Computed values

[GGA-PBE] monoclinic BaMnCu9As4 in C2/m: cell volume per atom = 16.0 A^3/atom
[HSE] trigonal SrMn2As2 in P-3m1, ferromagnetic: net spin moment = 1.77 μB per atom
[GGA-PBE] ZnSiPAs in R3m, -1% biaxial strain in the (0001) plane: cell volume per atom = 20.7 A^3/atom
[GGA-PBEsol] tetragonal AgCu in P4/mmm: cell volume per atom = 14.0 A^3/atom